{"formula": "monoclinic SnPt2STe2Se3", "sg": "Cm", "xc": "HSE06+D3(BJ)", "remark": "doubtful: it includes the strain energy of another functional's geometry", "formation energy from the elements [eV per atom]": -0.4}